| Formula | Symmetry | Method | Remark | Top optical phonon [cm⁻¹] |
|---|---|---|---|---|
| BiAuCsRb | Ama2 | r²SCAN | without LO-TO splitting | 146 |